BEEF-vdW run on (110) Ca2CdSb2 surface in Pnma, orthorhombic, 7.7 Å thick film finished: EA = 3.6 eV
HSEsol run on (100) beta-YF3-type GdF3 surface, 9.8 Å thick film finished: EA = 1.4 eV